compound, space group, system, method, remark, result
L-Ta3LiO8, -, -, r²SCAN, -, distance between the nearest tantalum and oxygen atoms 1.85 Å; distance between the nearest lithium and oxygen atoms 2.09 Å
wurtzite GaN, P63mc, Ti on Ga's site, r2SCAN with HSE06 band edges, further charges may be stable, N_unpaired (q = +1) 0.00; N_unpaired (q = 0) 1
monoclinic strontium yttrium fluoride (SrYF5), C2/c, substitutional Mn on the Y site, r2SCAN with HSE06 band edges, -, zero-phonon line for electron capture in charge state 0 5.56 eV; reorganisation energy λ for electron capture by a centre of charge 0 2.85 eV; average phonon energy ⟨ħω⟩ for electron trapping at a defect of charge 0 54 meV; lower limit of the Huang-Rhys parameter for electron capture at q = 0 52.3; classical ΔE_b for nonradiative electron capture at charge 0 0.65 eV; emission peak energy for radiative electron capture in charge state 0 2.71 eV
Na2CaP2S6·8H2O, C2/c, "(11-1) surface, ending in S over NaPS, from the bulk band edges", r2SCAN+rVV10, -, ionization potential (IP) 6.12 eV
Pr4Ga2O9, P21/c, "Si on Ga's site, site 4e at 0.28 0.69 0.87, in the growth that favours it most", r2SCAN with HSE06 band edges, -, defect formation energy with E_F halfway between the VBM and CBM -0.96 eV
orthorhombic cesium magnesium hydride (Cs4Mg3H10), Cmce, "H self-interstitial, atomic chemical potentials pinned by the products of host decomposition", r2SCAN with HSE06 band edges, -, formation energy at the VBM for charge state +1 -0.83 eV; formation energy at the VBM for charge state 0 1.97 eV; formation energy at the VBM for charge state -1 4.49 eV
monoclinic Sr3B2S6, C2/c, "antisite S on the B sublattice, in the growth limit that most favours this defect", r2SCAN with HSE06 band edges, -, defect formation energy with E_F halfway between the VBM and CBM 0.85 eV
LaTmO3, Pnma, "(010) surface, ending in half a plane of LaO over O", r²SCAN, -, outward relaxation of surface La atoms relative to the slab center -0.05 Å; outward relaxation of surface O atoms relative to the slab center -0.06 Å
trigonal CsSbP2O8, P-3, self-trapped hole polaron, r²SCAN, -, polaron self-trapping energy 1.06 eV; energy level above the valence band maximum 2.41 eV; lattice distortion energy 1.35 eV; migration barrier 0.42 eV
(110) cubic Mo-Ir compound Mo3Ir surface, Pm-3n, "outermost layer a half-occupied layer of Mo, subsurface Mo and Ir", r²SCAN, -, E_vac − E_F 4.30 eV
wurtzite ZnO, P63mc, "(21-30) surface, ending in ZnO over ZnO", r²SCAN, -, mean in-plane tensile surface stress -0.9 N/m
cubic calcium silver nitride (Ca6Ag16N), Im-3m, "(100)-oriented surface, outermost layer a half-occupied layer of Ag, subsurface Ca4Ag4N", r²SCAN, -, E_vac − E_F 3.52 eV